Simulation summary

- trigonal Sn₂SiS₂Se₄ (#156), at 2 GPa: rVV10 (remark: without LO-TO splitting) top zone-centre optical mode 420 cm^-1
- tetragonal ZrZn₂Ge (#123): HSE bulk modulus B0 108 GPa
- Ga4PAs2Sb (Pmm2): r2SCAN+rVV10 (remark: doubtful: it includes the strain energy of another functional's geometry) formation enthalpy -0.4 eV per atom
- monoclinic Li₃GaP₂O₈ (#12): GGA-PBEsol (remark: without LO-TO splitting) top zone-centre optical mode 1164 cm^-1
- orthorhombic PtAgCu₂ (#65): r²SCAN formation enthalpy -0.1 eV per atom
- orthorhombic Be₂Zn₂STe₃ (#25): HSE (remark: without LO-TO splitting) top zone-centre optical mode 522 cm^-1
- trigonal VNbMo₄ (#164): r2SCAN+rVV10 (remark: doubtful) electronic DOS in a window of about ±0.2 eV centered on the Fermi energy 0.483 states/eV per atom
- Sr2Ca2Mg2AsP3 (Cm): DD-r2SCANH calculated band-gap energy 2.1 eV
- rhombohedral TiSeHI (#160): r²SCAN calculated band-gap energy 1.0 eV
- tetragonal MgCdTe₂ (#115): GW (G0W0@r2SCAN) calculated band-gap energy 2.7 eV
- orthorhombic Zr₄SnGe (#74): r²SCAN (remark: without LO-TO splitting) top zone-centre optical mode 252 cm^-1
- monoclinic K₂YBiS₄ (#10): PET-OMAD-S (machine-learned potential) min. optical phonon freq. at Γ (imag. as negative) 60.61 cm^-1